First-principles data

Within DFT-PBE, the (110) facet of calcium hydride fluoride (CaHF) [F-43m, No. 216] (9.7 Å thick film) is found to have a film thickness t from the outermost nuclear positions of 7.884 angstrom and a minimum interatomic distance of 2.240 angstrom.